Crystal	Case	Method	Remark	Solution energy per Be, taking up wurtzite BeO and giving off monoclinic ZrO2 [eV per Be]
unsupported (101) nanosheet comprising 6 cationic layers of t-ZrO2 (P42/nmc)	orientation given for a 3.6 × 3.6 × 5.2 Å bulk cell, uncapped, beryllium doping in the second cation plane, 1 Be in place of Zr with 1 oxygen vacancy per 45 Å² cell	one-shot HSE06 on r2SCAN+rVV10 orbitals and geometries	not checked against measurements; the doped film is only metastable	1.411